{"compound": "bixbyite In2O3", "space_group": "Ia-3", "system": "C on O's site, net spin 0 μB at charge +6 and 1 μB at charge +5", "method": "HISS", "remark": "it has rearranged away from the named sites; one charge is never the lowest (negative U); an unsure charge correction; the host also self-traps holes; such barriers missed their lab check, and real ones can be far lower", "classical capture barrier from the configuration-coordinate curves (hole capture at charge +5) [eV]": 0.37}
{"compound": "cubic BAs", "system": "Ti replacing B, total magnetic moment 1 μB for q = 0 and 2 μB for q = -1", "method": "HISS", "remark": "such barriers missed their lab check, and real ones can be far lower", "classical capture barrier from the configuration-coordinate curves (electron capture at charge 0) [eV]": 2.44}
{"compound": "rutile TiO2", "space_group": "P42/mnm", "system": "Os on Ti's site, net spin 0 μB at charge +4 and 1 μB at charge +3", "method": "DD-r2SCAN", "remark": "an unsure charge correction; depends on the cell's size; the host also self-traps holes; such barriers missed their lab check, and real ones can be far lower", "classical capture barrier from the configuration-coordinate curves (hole capture at charge +3) [eV]": 0.00, "Marcus capture barrier (hole capture at charge +3) [eV]": 0.00}
{"compound": "wurtzite ZnO", "space_group": "P63mc", "system": "Ga on Zn's site next to a vacancy of O, net spin 0 μB at charge +3 and 1 μB at charge +2, in a metastable form at charge +2", "method": "HSE06", "remark": "one charge is never the lowest (negative U); the pair isn't bound at some charges; from an extrapolated curve; such barriers missed their lab check, and real ones can be far lower", "classical capture barrier from the configuration-coordinate curves (electron capture at charge +3) [eV]": 0.01, "Marcus capture barrier (electron capture at charge +3) [eV]": 0.03, "Marcus capture barrier (hole capture at charge +2) [eV]": 0.12}
{"compound": "antiferrodistortive SrTiO3", "system": "Mn replacing Ti, total magnetic moment 4 μB for q = -1 and 5 μB for q = -2", "method": "HSE06", "remark": "depends on the cell's size; may include a distortion of the host itself; such barriers missed their lab check, and real ones can be far lower", "classical capture barrier from the configuration-coordinate curves (electron capture at charge -1) [eV]": 0.10}
{"compound": "BN", "space_group": "F-43m", "system": "Si on B's site, net spin 0 μB at charge +1 and 1 μB at charge 0", "method": "HSE06", "remark": "one charge is never the lowest (negative U); the carrier changes its orbital on the way; depends on the cell's size; such barriers missed their lab check, and real ones can be far lower", "classical capture barrier from the configuration-coordinate curves (electron capture at charge +1) [eV]": 0.04, "Marcus capture barrier (electron capture at charge +1) [eV]": 0.04}
{"compound": "α-Al2O3", "space_group": "R-3c, no. 167", "system": "F replacing O complexed with a H interstitial defect, total magnetic moment 1 μB for q = +1 and 0 μB for q = 0", "method": "r²SCAN", "remark": "one charge is never the lowest (negative U); one vibration describes it poorly; from an extrapolated curve; such barriers missed their lab check, and real ones can be far lower", "classical capture barrier from the configuration-coordinate curves (hole capture at charge 0) [eV]": 0.02}
{"compound": "monoclinic HfO2", "space_group": "P21/c", "system": "Si on Hf's site next to W on Hf's site, net spin 1 μB at charge +1 and 2 μB at charge 0, in a metastable form at charge +1", "method": "r²SCAN", "remark": "the carrier changes its orbital on the way; such barriers missed their lab check, and real ones can be far lower", "classical capture barrier from the configuration-coordinate curves (electron capture at charge +1) [eV]": 0.36, "Marcus capture barrier (electron capture at charge +1) [eV]": 0.34}
{"compound": "A-type La2O3", "system": "Ge replacing La, total magnetization (μB): 1 for q = 0, 0 for q = -1, metastable minimum for q = 0", "method": "DD-r2SCAN", "remark": "one charge is never the lowest (negative U); such barriers missed their lab check, and real ones can be far lower", "classical capture barrier from the configuration-coordinate curves (electron capture at charge 0) [eV]": 0.60, "Marcus capture barrier (electron capture at charge 0) [eV]": 0.58}
{"compound": "HfZrO4", "space_group": "Pc, no. 7", "system": "Hf vacancy, total magnetic moment 1 μB for q = -1 and 0 μB for q = -2", "method": "r²SCAN", "remark": "such barriers missed their lab check, and real ones can be far lower", "classical capture barrier from the configuration-coordinate curves (electron capture at charge -1) [eV]": 0.76, "Marcus capture barrier (electron capture at charge -1) [eV]": 0.94}
{"compound": "monoclinic ZrO2", "space_group": "P21/c, no. 14", "system": "Zn replacing Zr, total magnetic moment 1 μB for q = -1 and 0 μB for q = -2", "method": "r²SCAN", "remark": "one charge is never the lowest (negative U); the host also self-traps holes; from an extrapolated curve; such barriers missed their lab check, and real ones can be far lower", "classical capture barrier from the configuration-coordinate curves (hole capture at charge -2) [eV]": 0.03, "Marcus capture barrier (hole capture at charge -2) [eV]": 0.06}
{"compound": "alpha-quartz GeO2", "space_group": "P3121, no. 152", "system": "Hf replacing Ge, total magnetic moment 1 μB for q = +1 and 0 μB for q = 0", "method": "HISS", "remark": "from an extrapolated curve; such barriers missed their lab check, and real ones can be far lower", "classical capture barrier from the configuration-coordinate curves (hole capture at charge 0) [eV]": 0.06, "Marcus capture barrier (hole capture at charge 0) [eV]": 0.07}
{"compound": "wurtzite GaN", "space_group": "P63mc, no. 186", "system": "Li replacing Ga complexed with a F interstitial defect, total magnetic moment 1 μB for q = -2 and 0 μB for q = -3", "method": "HSE06", "remark": "the pair isn't bound at some charges; such barriers missed their lab check, and real ones can be far lower", "classical capture barrier from the configuration-coordinate curves (electron capture at charge -2) [eV]": 0.01, "Marcus capture barrier (electron capture at charge -2) [eV]": 0.01, "Marcus capture barrier (hole capture at charge -3) [eV]": 0.44}
{"compound": "wurtzite AlN", "system": "Pd replacing Al, total magnetic moment 1 μB for q = -2 and 0 μB for q = -3", "method": "HSE06", "remark": "the carrier changes its orbital on the way; such barriers missed their lab check, and real ones can be far lower", "classical capture barrier from the configuration-coordinate curves (electron capture at charge -2) [eV]": 0.04, "Marcus capture barrier (electron capture at charge -2) [eV]": 0.04}
{"compound": "diamond cubic Si", "system": "Si interstitial, total magnetization (μB): 1 for q = +1, 0 for q = 0, metastable minimum for q = +1", "method": "r²SCAN", "remark": "one charge is never the lowest (negative U); the carrier changes its orbital on the way; one vibration describes it poorly; such barriers missed their lab check, and real ones can be far lower", "classical capture barrier from the configuration-coordinate curves (hole capture at charge 0) [eV]": 0.05}
{"compound": "β-Ga2O3", "system": "P replacing O, on O bonded to 3 Ga at 1.91 Å on average, magnetization 0 μB per cell at charge +3 and 1 μB per cell at charge +2, not the lowest-energy form at charge +3", "method": "HISS", "remark": "it has rearranged away from the named sites; one charge is never the lowest (negative U); one vibration describes it poorly; from an extrapolated curve; such barriers missed their lab check, and real ones can be far lower", "classical capture barrier from the configuration-coordinate curves (electron capture at charge +3) [eV]": 0.05, "Marcus capture barrier (electron capture at charge +3) [eV]": 0.04}
{"compound": "zinc-blende ZnS", "space_group": "F-43m", "system": "Sc on Zn's site, net spin 0 μB at charge +1 and 1 μB at charge 0", "method": "HSE06", "remark": "such barriers missed their lab check, and real ones can be far lower", "classical capture barrier from the configuration-coordinate curves (electron capture at charge +1) [eV]": 0.00, "Marcus capture barrier (electron capture at charge +1) [eV]": 0.00}
{"compound": "cubic Y2O3", "space_group": "Ia-3", "system": "interstitial H, net spin 0 μB at charge +1 and 1 μB at charge 0", "method": "HISS", "remark": "one charge is never the lowest (negative U); from an extrapolated curve; such barriers missed their lab check, and real ones can be far lower", "classical capture barrier from the configuration-coordinate curves (electron capture at charge +1) [eV]": 0.11, "Marcus capture barrier (electron capture at charge +1) [eV]": 0.11}
{"compound": "4H-SiC", "space_group": "P63mc", "system": "O on C's site next to Sc on Si's site, on the hexagonal site of C and the quasi-cubic site of Si, net spin 0 μB at charge +1 and 1 μB at charge 0", "method": "HSE06", "remark": "the carrier changes its orbital on the way; such barriers missed their lab check, and real ones can be far lower", "classical capture barrier from the configuration-coordinate curves (hole capture at charge 0) [eV]": 1.26}
{"compound": "zinc blende GaAs", "space_group": "F-43m, no. 216", "system": "Ga antisite on the As site complexed with a H interstitial defect, total magnetic moment 1 μB for q = 0 and 0 μB for q = -1", "method": "DD-r2SCAN", "remark": "from an extrapolated curve; such barriers missed their lab check, and real ones can be far lower", "classical capture barrier from the configuration-coordinate curves (hole capture at charge -1) [eV]": 0.22}
{"compound": "ZB InP", "system": "Ni replacing In, total magnetic moment 3 μB for q = 0 and 2 μB for q = -1", "method": "r²SCAN", "remark": "from an extrapolated curve; such barriers missed their lab check, and real ones can be far lower", "classical capture barrier from the configuration-coordinate curves (electron capture at charge 0) [eV]": 0.43}
{"compound": "MgO", "space_group": "Fm-3m", "system": "C on O's site, net spin 3 μB at charge +1 and 2 μB at charge 0", "method": "DD-r2SCAN", "remark": "the carrier changes its orbital on the way; from an extrapolated curve; such barriers missed their lab check, and real ones can be far lower", "classical capture barrier from the configuration-coordinate curves (electron capture at charge +1) [eV]": 2.49}
{"compound": "rutile SnO2", "system": "O vacancy, total magnetic moment 0 μB for q = +2 and 1 μB for q = +1", "method": "r²SCAN", "remark": "from an extrapolated curve; such barriers missed their lab check, and real ones can be far lower", "classical capture barrier from the configuration-coordinate curves (electron capture at charge +2) [eV]": 0.04, "Marcus capture barrier (electron capture at charge +2) [eV]": 0.05, "Marcus capture barrier (hole capture at charge +1) [eV]": 0.14}
{"compound": "zinc-blende GaSb", "space_group": "F-43m", "system": "Ti on Ga's site, net spin 1 μB at charge 0 and 2 μB at charge -1", "method": "DD-r2SCAN", "remark": "from an extrapolated curve; such barriers missed their lab check, and real ones can be far lower", "classical capture barrier from the configuration-coordinate curves (hole capture at charge -1) [eV]": 0.93}